{"compound": "AsClNaTi", "space_group": "R3m", "system": "(11-20) face, film 5.2 angstroms in thickness", "method": "LDA", "density of states within about 0.2 eV of the Fermi level [states/eV per atom]": 0.578}
{"compound": "wurtzite MgTe", "system": "(10-10) face, film 15.8 angstroms in thickness", "method": "PBE+D3(BJ)", "electron affinity [eV]": 3.22}
{"compound": "MgZnO2 (magnesium zinc oxide)", "space_group": "C2/m", "system": "V(Zn)^{×} center, 48-atom supercell, referenced to the pure elements", "method": "PBEsol", "formation energy [eV]": 4.42}
{"compound": "Be4TeSe3", "space_group": "P-43m", "system": "neutral Se interstitial, 32-atom cell, from the pure elements", "method": "PET-OMat-S (machine-learned potential)", "formation energy [eV]": 2.67}